Simulation summary

The (10-10) facet of CuNi$_3$Y$_2$ in No. 194 (film 8.8 angstroms in thickness) was studied in DFT-LDA (remark: doubtful: it includes the strain energy of another functional's geometry), where its surface energy equals 1.69 J/m2.